First-principles data

Ni4Ge3Si (No. 11), dilute substitutional boron on the silicon site (BSi) / r2SCAN (remark: with a chemical potential of -0.53 eV for the replaced atom) / solution enthalpy referenced to the pure solute element: 0.98 eV
Na3SbO3 (I-43m), (110) surface, ending in 2 Na over 2 O, from the bulk band edges / HSE06 / valence band maximum below the vacuum level: 4.47 eV